{"compound": "Er₃CeS₆", "space_group": "P2₁/m", "method": "r²SCAN shifted to the HSE06 gap", "long-wavelength limit of the optical refractive index n∞": 2.39, "electronic contribution to the dielectric constant": 5.73, "refractive index at a wavelength of 589 nm": 2.47, "long-wavelength Δn": 0.035, "birefringence at a wavelength of 589 nm": 0.089, "lowest photon energy with direct absorption coefficient α_dir ≥ 1 μm⁻¹ [eV]": 1.82}
{"compound": "SrTeS₃", "space_group": "Pna2₁", "method": "r²SCAN+rVV10 shifted to the HSE06 gap", "long-wavelength limit of the optical refractive index n∞": 2.64, "electronic contribution to the dielectric constant": 6.98, "refractive index at a wavelength of 589 nm": 3.08, "long-wavelength Δn": 0.011, "birefringence at a wavelength of 589 nm": 0.109, "lowest photon energy with direct absorption coefficient α_dir ≥ 1 μm⁻¹ [eV]": 2.10}
{"compound": "Al2SiSe", "space_group": "I-42d", "method": "r²SCAN shifted to the HSE06 gap", "long-wavelength limit of the optical refractive index n∞": 2.95, "electronic contribution to the dielectric constant": 8.70, "refractive index at a wavelength of 589 nm": 3.36, "long-wavelength Δn": 0.046, "birefringence at a wavelength of 589 nm": 0.102, "lowest photon energy with direct absorption coefficient α_dir ≥ 1 μm⁻¹ [eV]": 2.45}
{"compound": "CaCF", "space_group": "C2/m", "method": "r²SCAN shifted to the HSE06 gap", "long-wavelength limit of the optical refractive index n∞": 1.76, "electronic contribution to the dielectric constant": 3.11, "refractive index at a wavelength of 589 nm": 1.80, "long-wavelength Δn": 0.241, "birefringence at a wavelength of 589 nm": 0.275, "Abbe no.": 30}
{"compound": "ordered Cs₀.₅Rb₀.₅FeCl₄", "space_group": "C2/m", "method": "r²SCAN+U+rVV10 shifted to the HSE06 gap", "long-wavelength limit of the optical refractive index n∞": 1.69, "electronic contribution to the dielectric constant": 2.86, "refractive index at a wavelength of 589 nm": 1.74, "long-wavelength Δn": 0.026, "birefringence at a wavelength of 589 nm": 0.030, "Abbe no.": 17}
{"compound": "MoK₂As₂O₉", "space_group": "P2₁/c", "method": "r²SCAN shifted to the HSE06 gap", "long-wavelength limit of the optical refractive index n∞": 1.77, "electronic contribution to the dielectric constant": 3.12, "refractive index at a wavelength of 589 nm": 1.80, "long-wavelength Δn": 0.130, "birefringence at a wavelength of 589 nm": 0.141, "Abbe no.": 30}
{"compound": "KVO2(SeO4)·H2O", "space_group": "P21/c", "method": "r²SCAN shifted to the HSE06 gap", "long-wavelength limit of the optical refractive index n∞": 1.79, "electronic contribution to the dielectric constant": 3.20, "refractive index at a wavelength of 589 nm": 1.82, "long-wavelength Δn": 0.191, "birefringence at a wavelength of 589 nm": 0.209, "Abbe no.": 32}
{"compound": "Tl2ReF7", "space_group": "C2/c", "method": "r²SCAN shifted to the HSE06 gap", "long-wavelength limit of the optical refractive index n∞": 1.76, "electronic contribution to the dielectric constant": 3.11, "refractive index at a wavelength of 589 nm": 1.79, "long-wavelength Δn": 0.049, "birefringence at a wavelength of 589 nm": 0.054, "Abbe no.": 38}
{"compound": "BeKP", "space_group": "Pnma", "method": "r²SCAN shifted to the HSE06 gap", "long-wavelength limit of the optical refractive index n∞": 2.33, "electronic contribution to the dielectric constant": 5.45, "refractive index at a wavelength of 589 nm": 2.55, "long-wavelength Δn": 0.352, "birefringence at a wavelength of 589 nm": 0.516, "Abbe no.": 6.9}
{"compound": "ordered Sr₀.₅Ca₀.₅AgSb", "space_group": "P3̄m1", "method": "r²SCAN+rVV10 shifted to the HSE06 gap", "long-wavelength limit of the optical refractive index n∞": 3.55, "electronic contribution to the dielectric constant": 12.6, "refractive index at a wavelength of 589 nm": 4.67, "long-wavelength Δn": 0.411, "birefringence at a wavelength of 589 nm": 0.113, "lowest photon energy with direct absorption coefficient α_dir ≥ 1 μm⁻¹ [eV]": 1.09}
{"compound": "KAs4O6Cl", "space_group": "P6/mmm", "method": "r²SCAN+rVV10 shifted to the HSE06 gap", "long-wavelength limit of the optical refractive index n∞": 1.89, "electronic contribution to the dielectric constant": 3.58, "refractive index at a wavelength of 589 nm": 1.94, "long-wavelength Δn": 0.137, "birefringence at a wavelength of 589 nm": 0.153, "Abbe no.": 28}
{"compound": "Au₂BaGeTe₂Se₂", "space_group": "C2", "method": "r²SCAN+rVV10 shifted to the HSE06 gap", "long-wavelength limit of the optical refractive index n∞": 3.08, "electronic contribution to the dielectric constant": 9.52, "refractive index at a wavelength of 589 nm": 3.30, "long-wavelength Δn": 0.346, "birefringence at a wavelength of 589 nm": 0.372, "lowest photon energy with direct absorption coefficient α_dir ≥ 1 μm⁻¹ [eV]": 0.85}
{"compound": "CoAc₃O₆", "space_group": "Cmc2₁", "method": "r²SCAN+U shifted to the HSE06 gap", "long-wavelength limit of the optical refractive index n∞": 1.97, "electronic contribution to the dielectric constant": 3.87, "refractive index at a wavelength of 589 nm": 2.02, "long-wavelength Δn": 0.062, "birefringence at a wavelength of 589 nm": 0.077, "Abbe no.": 25}
{"compound": "Rb2AgBiF6", "space_group": "P21/c", "method": "r²SCAN shifted to the HSE06 gap+SOC", "long-wavelength limit of the optical refractive index n∞": 1.63, "electronic contribution to the dielectric constant": 2.65, "refractive index at a wavelength of 589 nm": 1.66, "long-wavelength Δn": 0.003, "birefringence at a wavelength of 589 nm": 0.003, "Abbe no.": 26}
{"compound": "tetragonal scheelite BiVO4", "space_group": "I41/a", "method": "r²SCAN shifted to the HSE06 gap", "long-wavelength limit of the optical refractive index n∞": 2.47, "electronic contribution to the dielectric constant": 6.11, "refractive index at a wavelength of 589 nm": 2.61, "long-wavelength Δn": 0.155, "birefringence at a wavelength of 589 nm": 0.210, "Abbe no.": 13, "measured": "BiVO4 (phase not stated): refractive index 2.45 (at 670 nm, mean index)"}
{"compound": "(H₃O)Al(H₅O₂)F₅·2H₂O", "space_group": "Pc", "method": "r²SCAN+rVV10 shifted to the HSE06 gap", "long-wavelength limit of the optical refractive index n∞": 1.40, "electronic contribution to the dielectric constant": 1.97, "refractive index at a wavelength of 589 nm": 1.41, "long-wavelength Δn": 0.031, "birefringence at a wavelength of 589 nm": 0.032, "Abbe no.": 110}
{"compound": "MgNa₂KH₅", "space_group": "Immm", "method": "r²SCAN shifted to the HSE06 gap", "long-wavelength limit of the optical refractive index n∞": 1.69, "electronic contribution to the dielectric constant": 2.85, "refractive index at a wavelength of 589 nm": 1.73, "long-wavelength Δn": 0.009, "birefringence at a wavelength of 589 nm": 0.011, "Abbe no.": 22}
{"compound": "Pb₂Cs₂Cl₅F", "space_group": "Amm2", "method": "r²SCAN+rVV10 shifted to the HSE06 gap", "long-wavelength limit of the optical refractive index n∞": 1.90, "electronic contribution to the dielectric constant": 3.61, "refractive index at a wavelength of 589 nm": 1.98, "long-wavelength Δn": 0.141, "birefringence at a wavelength of 589 nm": 0.182, "Abbe no.": 14}
{"compound": "Ba4Te2SeS", "space_group": "P2/m", "method": "r²SCAN+rVV10 shifted to the HSE06 gap", "long-wavelength limit of the optical refractive index n∞": 2.26, "electronic contribution to the dielectric constant": 5.12, "refractive index at a wavelength of 589 nm": 2.44, "long-wavelength Δn": 0.008, "birefringence at a wavelength of 589 nm": 0.003, "lowest photon energy with direct absorption coefficient α_dir ≥ 1 μm⁻¹ [eV]": 2.69}
{"compound": "MoVF₆", "space_group": "R3̄", "method": "r²SCAN+U shifted to the HSE06 gap", "long-wavelength limit of the optical refractive index n∞": 1.64, "electronic contribution to the dielectric constant": 2.67, "refractive index at a wavelength of 589 nm": 1.68, "long-wavelength Δn": 0.013, "birefringence at a wavelength of 589 nm": 0.017, "Abbe no.": 9.9}
{"compound": "NpCu₂Sr₂S₅", "space_group": "C2/m", "method": "r²SCAN shifted to the HSE06 gap", "long-wavelength limit of the optical refractive index n∞": 2.57, "electronic contribution to the dielectric constant": 6.59, "refractive index at a wavelength of 589 nm": 3.18, "long-wavelength Δn": 0.243, "birefringence at a wavelength of 589 nm": 0.910, "lowest photon energy with direct absorption coefficient α_dir ≥ 1 μm⁻¹ [eV]": 1.97}
{"compound": "Li2FeI4", "space_group": "P-42m", "method": "r²SCAN+U+rVV10 shifted to the HSE06 gap", "long-wavelength limit of the optical refractive index n∞": 1.91, "electronic contribution to the dielectric constant": 3.63, "refractive index at a wavelength of 589 nm": 1.96, "long-wavelength Δn": 0.018, "birefringence at a wavelength of 589 nm": 0.021, "Abbe no.": 20}
{"compound": "C₁₆H₃₂N₈O₄PtS₄", "space_group": "P1̄", "method": "r²SCAN+rVV10 shifted to the HSE06 gap", "long-wavelength limit of the optical refractive index n∞": 1.81, "electronic contribution to the dielectric constant": 3.28, "refractive index at a wavelength of 589 nm": 1.86, "long-wavelength Δn": 0.189, "birefringence at a wavelength of 589 nm": 0.214, "Abbe no.": 23}
{"compound": "barite-type barium fluoroberyllate", "method": "r²SCAN shifted to the HSE06 gap", "long-wavelength limit of the optical refractive index n∞": 1.47, "electronic contribution to the dielectric constant": 2.17, "refractive index at a wavelength of 589 nm": 1.48, "long-wavelength Δn": 0.010, "birefringence at a wavelength of 589 nm": 0.010, "Abbe no.": 110, "measured": "BaBeF4 (phase not stated): refractive index 1.456 (at 589 nm, middle principal value)"}